First-principles data

With r2SCAN meta-GGA, we obtain for the (0001) surface of MnCo4Al5 (space group R-3m) a work function Φ of 3.92 eV.
Calculations on Ag1 Hf3 S18 Ti6(0001) (space group No. 164) with r2SCAN meta-GGA yield a work function Φ of 5.09 eV.
Calculations on Al1 Ru1 Y2(311) (space group No. 225) with r2SCAN meta-GGA yield a work function Φ of 3.10 eV.
Calculations on Pd1 Sn2(210) (space group No. 64) with r2SCAN meta-GGA yield a work function Φ of 4.39 eV.